First-principles data

formula	space group	system	theory	largest shift of a host atom [Å]
Bi4V2O11	P-1	neutral O interstitial, 34-atom cell	HSE	1.313
Ni₃Sb	Pm3̄n	neutral O interstitial defect, supercell of 32 atoms	r²SCAN	0.526